Computed values

formula; space group; case; functional; remark; result
α-cristobalite SiO2(101) with 4.9 single silanols per nm²; -; "band of the Si-O stretch of O bonded to Hf and Si (mixed with the Hf-O stretch of O bonded to Hf and Si; one mode per cell) at the reacting site after the step O-H* + HfCp(NMe2)3 → O-Hf(C5H5)(NMe2)2* + HNMe2, 1.6 nm² cell"; GGA-PBEsol; "such values missed their lab check in r2SCAN+rVV10; the product may have lower forms"; harmonic frequency ω 1018 cm⁻¹
Ge(001)-(2×1) slab with the remaining surface sites passivated by hydrogen; -; band of the symmetric B-H stretch of BH2 bonded to two Ge (one mode per cell) at the reacting site after the step B2H6(g) → BH3* + BH3(g) (at the two atoms of one dimer (bare Ge and bare Ge)), supercell cross-section 2.6 nm²; GGA-PBEsol; the product may have lower forms; harmonic frequency ω 2463 cm⁻¹
β-phase Si3N4 (0001) surface with areal densities of 6.0 NH2/nm² and 6.0 NH/nm²; -; band of the N-H stretch of weakly hydrogen-bonded NH bonded to two Si (one mode per cell) at the reacting site after the step Ru(dmbd)(CO)3 → Ru(dmbd)(CO)2* + CO (dmbd = 2,3-dimethylbutadiene), supercell cross-section 1.5 nm²; GGA-PBEsol; "such values missed their lab check in r2SCAN+rVV10; the product may have lower forms"; harmonic frequency ω 3315 cm⁻¹
amorphous Al2O3 with 7.2 F per nm²; -; band of the antisymmetric Al-F stretch of F bonded to two Al (one mode per cell), 1.1 nm² cell; GGA-PBEsol; "such values missed their lab check in r2SCAN+rVV10; one small patch, and a learned potential made the glass; less sure, as it couples to atoms that were held"; harmonic frequency ω 561 cm⁻¹
amorphous InGaZnO4 with 6.9 OH per nm²; -; "band of the twist of CH2 bonded to C and N (mixed with the rock of CH3 bonded to C; the lower in wavenumber of 2 such; one mode per cell) at the reacting site before the step O-H* + O-SiH2(NEt2)* → (O)2SiH2* + HNEt2 (earlier: SiH2(NEt2)2 binds at O-H and loses NEt2 as HNEt2), 1.2 nm² cell"; r²SCAN+rVV10; "such values missed their lab check in r2SCAN+rVV10; one small patch, and a learned potential made the glass"; harmonic frequency ω 1318 cm⁻¹
clean (110) surface of molybdenum; -; band of the antisymmetric C-H stretch of CH3 bonded to Mo and Si (2 modes per cell) at the reacting site after the step SiMe3(NMe2) → SiMe3* + NMe2*, supercell cross-section 1.1 nm²; GGA-PBEsol; "such values missed their lab check in r2SCAN+rVV10; the product may have lower forms"; intensity-weighted harmonic frequency ΣI_iω_i/ΣI_i 3035 cm⁻¹
OH-terminated amorphous HfO2 (6.7 OH nm⁻²); -; band of the symmetric Si-C stretch of CH3 bonded to Si (one mode per cell) at the reacting site after the step O-H* + SiMe3(NMe2) → O-SiMe3* + HNMe2, supercell cross-section 1.2 nm²; GGA-PBEsol; "such values missed their lab check in r2SCAN+rVV10; one small patch, and a learned potential made the glass; the product may have lower forms"; harmonic frequency ω 610 cm⁻¹
HfSiO4; I41/amd; Si on Hf's site next to Si on Hf's site, charge +2, C1 symmetry, local vibrational mode: the 3rd highest of 4 found about its light atoms, in a phonon gap; PBEsol at r²SCAN's lattice; "its lab check passed, but had no case like this; further local modes may be missing"; harmonic frequency ω 719 cm⁻¹
zinc-blende GaAs; F-43m; interstitial N, charge -1, Cs symmetry, local vibrational mode: the 3rd highest of 3, mostly of atoms other than the defect's N; RPBE at r²SCAN's lattice; may lie within the host's longitudinal optical band; ω_harm (64-site cell, 1 k-point) 299 cm⁻¹
zinc-blende InP; F-43m, no. 216; N at the P position adjacent to a P vacancy, charge +1, C1 symmetry, local vibrational mode: the highest of 3, mainly a stretch of In-N; r²SCAN; the structure may be metastable in r2SCAN; "harmonic frequency ω 487 cm⁻¹; ω_harm (64-site cell, 1 k-point) 496 cm⁻¹; harmonic LVM frequency (defect nitrogen as ¹⁵N instead of ¹⁴N) 472 cm⁻¹"
bare Ir(111); -; band of the Hf-Cl stretch of Cl bonded to Hf and Ir (one mode per cell) at the reacting site after the step HfCl4 → HfCl3* + Cl*, 1.0 nm² cell; GGA-PBEsol; "such values missed their lab check in r2SCAN+rVV10; the product may have lower forms"; harmonic frequency ω 315 cm⁻¹
bare Ru(0001); -; "band of the rock of CH3 bonded to Ru and Si (the 2nd highest in wavenumber of 3 such; one mode per cell) at the reacting site after the step SiHMe3 → SiMe3* + H*, 1.0 nm² cell"; r²SCAN+rVV10; "such values missed their lab check in r2SCAN+rVV10; the product may have lower forms"; harmonic frequency ω 768 cm⁻¹
wurtzite ZnO; -; N at the O position adjacent to interstitial Li, charge 0, Cs symmetry, local vibrational mode: the highest of 6, shared by the defect's Li and N; RPBE at r²SCAN's lattice; its lab check passed, but had no case like this; harmonic frequency ω 660 cm⁻¹
hydroxylated (0001) face of La2O3 in the hexagonal phase with an areal density of 10.0 OH per nm²; -; "band of the bend of OH bonded to three La (the highest in wavenumber of 4 such; one mode per cell) at the reacting site before the step O-H* + HfCl4 → O-HfCl3* + HCl, supercell cross-section 1.2 nm²"; GGA-PBEsol; "such values missed their lab check in r2SCAN+rVV10; one of several forms of this termination"; harmonic frequency ω 842 cm⁻¹
2H-WSe2; P63/mmc, no. 194; W vacancy adjacent to interstitial H, 2H polytype, at the measured lattice, charge -2, Cs but nearly C2v symmetry, local vibrational mode: the 2nd highest of 3, an asymmetric W-H-W stretch; r²SCAN; -; "harmonic frequency ω 1188 cm⁻¹; wavenumber ν̃ in the harmonic approximation for ²H on the defect's H site 842 cm⁻¹"
2H-MoS2; P63/mmc, no. 194; F at the S position adjacent to O at the S position, 2H polytype, at the measured lattice, charge 0, Cs symmetry, local vibrational mode: the highest of 4; r²SCAN; -; "harmonic frequency ω 538 cm⁻¹; harmonic frequency ω with the defect oxygen atom labeled as ¹⁸O instead of ¹⁶O 515 cm⁻¹"
Si(100)-(2×1), with one H on each dimer atom; -; gain peak (mostly the C-C stretch of CH bonded to two C) in the infrared difference spectrum (after less before, reacting groups only, field normal to the surface, 20 cm-1 line width) of the step Si-H* + CoCp2 → Si-C5H5* + CoH(C5H5), 1.2 nm² cell; r²SCAN+rVV10; the product may have lower forms; harmonic frequency ω 1474 cm⁻¹
4H-SiC; -; Mg at the Si position adjacent to P at the C position, 4H polytype, charge +1, nearly C3v symmetry, local vibrational mode: the highest of 3, mostly of atoms other than the defect's Mg, 2-fold degenerate, in a phonon gap; HSE06 at r²SCAN's lattice; "its lab check passed, but had no case like this; the ground state's spin is unsure"; ω_harm (96-site cell, 1 k-point) 734 cm⁻¹
clean (111) surface of rhodium; -; gain peak (mostly the scissor of NH2 bonded to N and Rh) in the infrared difference spectrum (after less before, reacting groups only, field normal to the surface, 20 cm-1 line width) of the step N2H4 → NHNH2* + H* (N2H4 dissociates at a bond to H), supercell cross-section 1.0 nm²; r²SCAN+rVV10; "such values missed their lab check in r2SCAN+rVV10; the product may have lower forms"; harmonic frequency ω 1590 cm⁻¹
wurtzite GaN; P63mc, no. 186; B at the Ga position adjacent to Sc at the Ga position, charge +1, Cs symmetry, local vibrational mode: the 3rd highest of 8, mostly of atoms other than the defect's B; HSE06 at r²SCAN's lattice; -; harmonic frequency ω 842 cm⁻¹
w-AlN; -; Sc at the Al position adjacent to a native N interstitial, charge -3, Cs symmetry, local vibrational mode: the 2nd highest of 3, mostly of atoms other than the defect's N; PBEsol at r²SCAN's lattice; -; ω_harm (72-site cell, 1 k-point) 1018 cm⁻¹
2H-WS2; -; N at the S position adjacent to Nb at the W position, 2H polytype, at the measured lattice, charge 0, Cs symmetry, local vibrational mode: the highest of 5; r²SCAN; -; "harmonic frequency ω 634 cm⁻¹; harmonic LVM frequency (defect nitrogen as ¹⁵N instead of ¹⁴N) 614 cm⁻¹"
Si0.5Ge0.5(100), with OH on each dimer's Si and H on its Ge, on alternate sides of the row; -; "band of the antisymmetric Hf-Cl stretch of Cl bonded to Hf (mixed with the motion of the slab's own bonds; 2 modes per cell) at the reacting site after the step O-H* + HfCl4 → O-HfCl3* + HCl, 1.2 nm² cell"; rev-vdW-DF2; "one random arrangement of the alloy; the product may have lower forms; less sure, as it couples to atoms that were held"; intensity-weighted harmonic frequency ΣI_iω_i/ΣI_i 377 cm⁻¹
clean (0001) surface of cobalt; -; band of the Hf-Cl stretch of Cl bonded to Co and Hf (one mode per cell) at the reacting site after the step HfCl4 → HfCl3* + Cl*, supercell cross-section 0.8 nm²; r²SCAN+rVV10; "such values missed their lab check in r2SCAN+rVV10; the product may have lower forms"; harmonic frequency ω 331 cm⁻¹